{"formula": "m-ZrO₂", "case": "In_Zr, charge 0, spin 1/2, about C1 symmetry, nucleus: O with 2 Zr at 2.04 to 2.11 Å and 1 In at 2.10 Å, 2.72 Å from the atom with the most spin", "xc": "r2SCAN on HSE06 geometries", "remark": "a lower, rearranged state exists; in a test radical the isotropic part was over 25% off the all-electron value", "¹⁷O hyperfine coupling (Axx + Ayy + Azz)/3 [MHz]": -6.88, "¹⁷O anisotropic HFCC A_aniso (A∥ = A_iso + 2A_aniso) [MHz]": -5.78}
{"formula": "clean Al(111)", "case": "C atom (bonded to H and 2 O, and to Al of the surface) of intact adsorbed HCOOH, coverage 0.91 per nm²", "xc": "r2SCAN+rVV10", "r(C-H) [angstrom]": 1.10, "length of the shortest carbon–oxygen bond [angstrom]": 1.36, "length of the longest carbon–oxygen bond [angstrom]": 1.56, "C–Al bond length to the surface [angstrom]": 2.09, "height z (z = 0 at the top heavy atom of the adsorbate-free surface) [angstrom]": 1.9}
{"formula": "(101̄4) FeCl₂ surface", "case": "reaction Fe* + 2 Cl* + 2 Hhfac(g) → Fe vacancy + Fe(hfac)2(g) + 2 HCl(g) at a top Fe atom (originally bonded to 5 Cl), 1.50 nm² cell", "xc": "r2SCAN+rVV10", "remark": "this method missed its lab check on which materials etch; includes a rearrangement of the surface; the vacancy's form may be peculiar to r2SCAN+rVV10", "overall reaction energy, normalised to the number of atoms removed [eV]": 1.46}
{"formula": "gaseous W(CO)4(thf)", "case": "name: tetracarbonyl(tetrahydrofuran)tungsten", "xc": "G0W0@ωB97X-D3(BJ)//ωB97X-D3(BJ)", "remark": "not checked against measurements", "binding energy of occupied level 25, counted from the highest, with levels of like energy grouped [eV]": 26.5, "binding energy of occupied level 26, counted from the highest, with levels of like energy grouped [eV]": 32.7, "binding energy of occupied level 27, counted from the highest, with levels of like energy grouped [eV]": 33.6, "binding energy of occupied level 28, counted from the highest, with levels of like energy grouped [eV]": 33.7}
{"formula": "TiN", "sg": "Fm3̄m, no. 225", "case": "freestanding nanowire (growth direction [110], diameter 1.84 nm), 84 atoms per repeat, as Ti42N42", "xc": "RPBE on rescaled r2SCAN geometries", "remark": "this method missed its lab check on elements' work functions", "work function [eV]": 3.95}
{"formula": "GaN", "sg": "P6₃mc, no. 186", "case": "periodically ordered alloy containing 1 Sc_Ga per 6 Ga lattice sites, wurtzite structure, neutral Ga5ScN6 cell of symmetry P31m, in shear on (10-10) along [-12-10], other stresses relaxed", "xc": "HSE06 on r2SCAN geometries", "remark": "on a coarse k-mesh that may miss the band edges", "energy gap Eg at the strain where the r2SCAN stress is largest (top of the filled states to bottom of the empty states, vanishing if the solute adds free electrons or holes) [eV]": 2.67}
{"formula": "4H-SiC", "case": "Cl_C–As_Si pair, 4H polytype, charge -1, spin 1/2, on the hexagonal site of C and the hexagonal site of Si, about C1 symmetry, nucleus: Si with 4 C at 1.88 to 1.89 Å, 2.66 Å from the atom with the most spin", "xc": "PBEsol on HSE06 geometries", "local spin population from Voronoi analysis [electrons]": 0.053}
{"formula": "the reaction H2O* → OH* + H* on Mo(321) precovered with 1.2 PhEt per nm²", "case": "1.67 nm² cell, PhEt: ethylbenzene", "xc": "RPBE//rev-vdW-DF2", "remark": "any barrier to entering the layer is left out", "apparent activation energy relative to the gas-phase reactant [eV]": 0.30}
{"formula": "bare β-Ga₂O₃(010)", "case": "ordered monolayer of the carboxylic acid C9H18O2 (R-COOH → RCOO* + H*, R = octyl, H* on a surface anion)", "xc": "optB88-vdW on rev-vdW-DF2 geometries", "remark": "not checked against measurements; the uncoated surface has a lower, rebuilt form; a small difference, which magnifies errors", "reaction energy per additional molecule as coverage goes from 1.46 to 2.91 nm⁻² (negative if favourable) [eV]": -2.7, "reaction energy per additional molecule as coverage goes from 2.91 to 4.37 nm⁻² (negative if favourable) [eV]": -3.0}
{"formula": "wurtzite AlN", "sg": "P63mc", "case": "Hf on Al's site next to a vacancy of N, net spin 1 μB at charge -1 and 0 μB at charge -2", "xc": "r2SCAN", "remark": "such energies were too low in their lab check", "vertical optical ionization energy, electron to the conduction band, initial charge state -2 [eV]": 1.21, "vertical optical emission energy, defect to valence band, charge -2 before capture [eV]": 3.70}
{"formula": "Ti₃AlC–monoclinic HfO₂–Ti₃AlC junction with all three layers (001)-oriented", "case": "Al atom (bonded to 1 O at 1.92 Å, 1 C at 2.05 Å and 4 Ti at 2.76 to 3.00 Å; bonded to the added C; in the electrode's outer plane) at interstitial C (0.5 Å outside the electrode's outer plane) in a stack", "xc": "r2SCAN ΔSCF", "remark": "atoms' shifts narrowly missed their lab check; one small model of the interface; the stack's own moments are left out; the frozen core made Al's shifts 12% off in test molecules", "change in the same atom's Al 2p binding energy on introducing the defect [eV]": 0.28}
{"formula": "NH₂- and NH-covered beta-phase Si₃N₄(0001) (6.0 and 6.0 per nm², respectively)", "case": "surface N atom (bonded to H and Si, and to Si of the adsorbate; donating an H bond to N; level with the adsorbate-free surface's top heavy atom) beside the adsorbed product of the step N-SiCl3* + N2H4 → N-SiCl2(NHNH2)* + HCl (earlier: SiCl4 binds at N-H and loses Cl as HCl), coverage 0.67 per nm²", "xc": "r2SCAN ΔSCF on r2SCAN+rVV10 geometries", "remark": "its lab check passed, but had no case like this; the product may have lower forms", "binding energy Eb of the nitrogen 1s level with respect to the vacuum level of the surface without adsorbates (calibrated to one measured line) [eV]": 401.61, "N 1s BE shift from the substrate signal [eV]": 1.19, "N 1s core-level shift excluding final-state screening, relative to the same line of the substrate [eV]": 0.74, "final-state contribution to the N 1s core-level shift relative to the substrate peak [eV]": 0.45}
{"formula": "HfS₂:Cl (space group P-3m1) with Cl substituting 5.56% of S, [Cl_S] = 1.7×10²¹ cm⁻³", "case": "bulk layered crystal, periodic array of neutral dopants, at the undoped r2SCAN+rVV10 lattice, no spin-orbit coupling", "xc": "HSE06 on r2SCAN+rVV10 geometries", "remark": "not checked against measurements", "EF − E_CBM of the pure host at equal electron concentration with a homogeneous compensating background charge [eV]": 0.185}
{"formula": "AlAs (F-43m) with Sn on 1.56% of the Al sites (3.4×10²⁰ cm⁻³)", "case": "periodic array of neutral dopants, at the undoped r2SCAN lattice, no spin-orbit coupling", "xc": "LAK on r2SCAN geometries", "remark": "not checked against measurements; its carriers are neither clearly free nor bound", "total moment μ_tot per dopant [μ_B]": 0.13, "local spin moment m_Sn [μ_B]": 0.02, "magnetic moment on the neighbours of Sn [μ_B]": 0.03}
{"formula": "the gas-phase ligand exchange Hf(CH3)3F + Al(CH3)3 → Hf(CH3)4 + Al(CH3)2F", "xc": "collision-limit rate theory on PW6B95-D3(BJ)//ωB97X-D3(BJ)", "remark": "not checked against measurements; no saddle was found, and the real rate may be far lower", "upper bound on log10 k_HPL at 100 °C (k in cm³/molecule/s)": -15.1, "upper bound on log10 k_HPL at 200 °C (k in cm³/molecule/s)": -13.9, "upper bound on log10 k_HPL at 300 °C (k in cm³/molecule/s)": -13.1, "upper bound on log10 k_HPL at 400 °C (k in cm³/molecule/s)": -12.5}
{"formula": "zinc-blende SiGe", "sg": "F-43m", "case": "Ga on Si's site next to a vacancy of Si, an ordered alloy, charge 0, spin 1/2, about C1 symmetry, nucleus: Ge with 2 Si at 2.43 to 2.45 Å and 1 Ga at 2.56 Å, 3.63 Å from the atom with the most spin", "xc": "PBEsol on HSE06 geometries", "remark": "the isotropic part lacks core polarization", "⁷³Ge Fermi contact hyperfine interaction [MHz]": -40.6, "⁷³Ge anisotropic hf coupling A_aniso (A∥ = A_iso + 2A_aniso) [MHz]": -2.16}
{"formula": "α-quartz SiO₂", "sg": "P3₂21, no. 154", "case": "Liᵢ–N_O pair, net spin 1 μB at charge -1 and 0 μB at charge -2, in a metastable form at charge -2", "xc": "DD-r2SCAN", "remark": "one charge is never the lowest (negative U); the pair isn't bound at some charges; such values missed their lab check", "PL FWHM (0 K, hole capture, initial charge -2) [eV]": 0.76}
{"formula": "Ta₂N", "sg": "P3̄1m, no. 162", "case": "beryllium impurity atoms dissolved, rich limits set by the pure elements or spontaneous vacancies, ignoring other compounds", "xc": "RPBE on r2SCAN geometries", "remark": "not checked against measurements", "Q_int (equilibrium, Ta-rich, from the most stable site) [eV]": 3.63, "Q_int (equilibrium, N-rich, from the most stable site) [eV]": 3.55}
{"formula": "InAlP₂ (P-4m2) with 3.12% of the P sites occupied by Ge (6.8×10²⁰ cm⁻³)", "case": "ordered alloy, periodic array of neutral dopants, at the undoped r2SCAN lattice", "xc": "r2SCAN", "remark": "not checked against measurements", "⟨Δa/a⟩ expected on full cell relaxation [%]": 0.160, "fractional change in the c lattice constant if the supercell were relaxed [%]": 0.498, "strain ⊥ c expected on cell optimisation [%]": -0.008, "ratio of linear lattice strain to dopant concentration, ε/N [Å^3]": 2.36, "calculated bandgap shift caused solely by the dopants' lattice strain [eV]": -0.009}
{"formula": "baddeleyite-type HfO₂", "case": "Nb_Hf–In_Hf pair, net spin 1 μB at charge -1 and 2 μB at charge -2, in a metastable form at charge -1", "xc": "HSE06", "remark": "the pair isn't bound at some charges", "mass-weighted lattice relaxation ΔQ between the -1 and -2 charge states [amu^½ Å]": 1.46, "maximum ionic displacement between the -1 and -2 charge states [angstrom]": 0.11}
{"formula": "B1 MgO", "case": "B_Mg–Al_Mg pair, charge +2, Cs symmetry, local vibrational mode: the highest of 4", "xc": "r2SCAN", "remark": "its lab check passed, but had no case like this", "mode frequency (harmonic) [cm⁻¹]": 1160, "harmonic mode frequency ω (78-site supercell, Brillouin zone sampled at one point) [cm⁻¹]": 1156, "mode wavenumber in the harmonic approximation (defect B as B-10 rather than B-11) [cm⁻¹]": 1202}
{"formula": "Al(acac)(CH3)2 adsorbed on Rh(100)", "case": "acac: acetylacetonate", "xc": "optB88-vdW//rev-vdW-DF2", "remark": "the same calculation in rev-vdW-DF2 missed its lab check on binding energies", "ΔG of adsorption at 200 °C and a pressure of 10 Pa, harmonic adsorbate model [eV]": -0.85, "ΔG of adsorption at 300 °C and a pressure of 10 Pa, harmonic adsorbate model [eV]": -0.51, "ΔG of adsorption at 400 °C and a pressure of 10 Pa, harmonic adsorbate model [eV]": -0.18}
{"formula": "intermediate in the insertion reaction MoBr₄ + SiF₂ → Mo(SiBrF₂)Br₃ in the gas phase", "case": "triplet, with both the old and the new bonds", "xc": "r2SCAN-D4//ωB97X-D3(BJ)", "remark": "not checked against measurements", "ΔH_298 with respect to the isolated reactants [kJ mol⁻¹]": -78.3}
{"formula": "HfC", "sg": "Fm3̄m, no. 225", "case": "migration of the rhodium interstitial", "xc": "PBEsol on r2SCAN geometries", "remark": "not checked against measurements", "migration barrier in all three dimensions [eV]": 1.72, "dissolution energy of Rh at the rate-limiting saddle point (reference: bulk rhodium) [eV]": 8.96, "energy cost of the true interstitial over the most stable form, where it replaces a host atom on its site [eV]": 1.22, "diffusion barrier between interstitial sites, excluding paths that rest on a host atom's site [eV]": 0.50}
{"formula": "Si2N2O", "sg": "Cmc21", "case": "N on O's site next to O on N's site, in its lowest form at each charge", "xc": "HSE06", "remark": "the supercell may bias an open shell's anisotropy; its two charges lie on unlike sites or axes; not checked against measurements", "ε(+1/0) − E_VBM at ΔV/V = -1.5% (hydrostatic) [eV]": 1.120, "ε(+1/0) − E_VBM at ΔV/V = +1.5% (hydrostatic) [eV]": 1.094, "CTL (+1/0) referenced to the valence band edge, -2% in-plane biaxial strain on (001) [eV]": 1.203, "CTL (+1/0) referenced to the valence band edge, +2% in-plane biaxial strain on (001) [eV]": 1.050, "(+1/0) charge transition level above the VBM at -1% strain under uniaxial stress along [100] [eV]": 1.159, "(+1/0) charge transition level above the VBM at +1% strain under uniaxial stress along [100] [eV]": 1.050}
{"formula": "V_Si near the interface in SiO₂/4H-SiC model 3, with SiO₂ on both polar faces", "case": "3.2 Å into the 4H-SiC from interface 1, the Si face, (0001), of 4H-SiC against SiO2, at a site bonded to 4 C", "xc": "HSE06", "remark": "one site in one model; the defect moves or rebonds away from this site; a broken-symmetry spin state; this method missed its lab check", "effective correlation energy U_eff at charge state +1 [eV]": 0.67, "effective correlation energy U_eff at charge state 0 [eV]": 0.05, "effective correlation energy U_eff at charge state -1 [eV]": 0.12}
{"formula": "aqueous-phase scission of the silicon–nitrogen bond in SiF₃-NHCH₃ (a molecular model for SiCN) by the F⁻ ion", "case": "3 further explicit waters, etchant at 1 mol/L, associative path", "xc": "PBE0-D3(BJ)/SMD//B3LYP-D4", "remark": "this method missed its lab check; in ωB97M-V/SMD it lies below a neighboring minimum, so is no barrier from that side", "G_rel(TS2) at 25 °C (Si–O bond making, isolated reactants = 0) [kJ mol⁻¹]": 21.9, "free energy at 25 °C of the third activated complex (3 hydrogen transfers) with the separated reactants taken as zero [kJ mol⁻¹]": 12.4}
{"formula": "an adatom of Au on free-standing monolayer WSe2 (2H) under 2% biaxial compression", "xc": "rev-vdW-DF2", "stable charge state at midgap Fermi level [e]": 0.00}
{"formula": "zinc-blende GaAs", "case": "Hᵢ–Vac_Ga pair, in its lowest form at each charge", "xc": "HSE06", "ε(-1/-2) − E_VBM at ΔV/V = -1.5% (hydrostatic) [eV]": 0.455, "ε(-1/-2) − E_VBM at ΔV/V = +1.5% (hydrostatic) [eV]": 0.480, "thermodynamic transition level -1/-2 above the valence band edge for -2% biaxial strain on (001), in the most stable defect orientation [eV]": 0.442, "thermodynamic transition level -1/-2 above the valence band edge for +2% biaxial strain on (001), in the most stable defect orientation [eV]": 0.387, "thermodynamic transition level (-1/-2) relative to the valence band maximum, uniaxial stress along [110] giving -1% strain, energetically preferred orientation [eV]": 0.424, "thermodynamic transition level (-1/-2) relative to the valence band maximum, uniaxial stress along [110] giving +1% strain, energetically preferred orientation [eV]": 0.455}
{"formula": "H elimination from adsorbed cyclo[C(CH₂)CHCHCHCH] to cyclo[C(CH₂)CCHCHCH]* and H* on the ZrSi₂(021) surface terminated by Si (axes c < a < b)", "xc": "harmonic transition-state theory on RPBE//rev-vdW-DF2", "log10 of the rate constant of the forward reaction in s⁻¹ at 200 °C": 5.8, "log10 of the rate constant of the forward reaction in s⁻¹ at 300 °C": 7.0, "log10 of the rate constant of the forward reaction in s⁻¹ at 400 °C": 7.9, "log10 of the reverse rate constant in s⁻¹ at 300 °C, per site at unit coverages": 5.3, "log10 of the reactive sticking probability at 300 °C": -1.8}
{"formula": "the reaction Co(Me-amd)2* → Co(Me-amd)* + Me-amd* on Co(0001)", "case": "Me-amd: N,N'-dimethylacetamidinate", "xc": "harmonic transition-state theory on rev-vdW-DF2", "remark": "this method missed its lab check on barriers", "log10 of the rate constant of the forward reaction in s⁻¹ at 200 °C": 4.1, "log10 of the rate constant of the forward reaction in s⁻¹ at 300 °C": 5.9, "log10 of the rate constant of the forward reaction in s⁻¹ at 400 °C": 7.2, "log10 of the reverse rate constant in s⁻¹ at 300 °C, per site at unit coverages": 5.1, "log10 of the reactive sticking probability at 300 °C": 0.0}
{"formula": "Al(CH₃)₃* dissociation into Al(CH₃)₂* and CH₃* on F-precovered Ru(0001) (11.8 F/nm²)", "case": "1.02 nm² cell", "xc": "rev-vdW-DF2", "remark": "this method missed its lab check on clean surfaces' barriers; any barrier to entering the layer is left out; no saddle, as the path falls straight to the products; the top lies below the separated reactants or products", "maximum energy along the proposed reaction path, relative to the gas-phase reactant [eV]": -1.80}